Calculated properties

AlGaIn₆Se₈ (Amm2) by GGA-PBE -> conduction-band effective mass 0.47 m_e
Nb₂Pd₃Se₈ (Pbam), -3.6% biaxial strain parallel to (010), zero out-of-plane strain by GGA-PBE (remark: doubtful: the gap is so narrow that the bands may be inverted) -> conduction-band effective mass 0.40 m_e
Bi₂KLiO₆ (R32), using the KLiNb₂O₆ cell parameters by GGA-PBEsol -> conduction-band effective mass 0.67 m_e
BiCdClS₂ (Pnma), (100) in-plane biaxial strain of -2% by GGA-PBEsol -> conduction-band effective mass 0.42 m_e
ordered GaTe₀.₂₅Se₀.₇₅ (P3m1), uniaxially strained by -1.2% along [11-20] by vdW-DF-cx -> conduction-band effective mass 0.09 m_e
ordered Hf₀.₇₅Zr₀.₂₅O₂ (P1) by LDA -> conduction-band effective mass 1.92 m_e
Pb2TiSnO6 (Pmm2), +0.5% biaxial strain in the (010) plane by GGA-PBE -> conduction-band effective mass 0.62 m_e
ClLiO₆Pt (P312) by GGA-PBE -> conduction-band effective mass 1.54 m_e
cubic perovskite O₃PbTi by mBJ (remark: doubtful) -> conduction-band effective mass 0.87 m_e
InGa2Al2Sb5 (Cm) by LDA -> conduction-band effective mass 0.03 m_e
ordered Sn₀.₅Si₀.₅O₂ (C222₁) by GGA-PBE -> conduction-band effective mass 0.58 m_e
LiGaO2 (Pna21), -1.5% uniaxial strain along [010] by GLLB-SC -> conduction-band effective mass 0.47 m_e
Zn2SeTe (P3m1) by r²SCAN -> conduction-band effective mass 0.13 m_e
antifluorite CoLi₆O₄ by LDA+U -> conduction-band effective mass 1.74 m_e
Mg2TiSiO6 (R3), +0.8% biaxial strain in the (10-10) plane by LDA -> conduction-band effective mass 2.03 m_e
AlBN2 (Amm2), at 3 GPa by optB88-vdW (remark: doubtful) -> conduction-band effective mass 0.68 m_e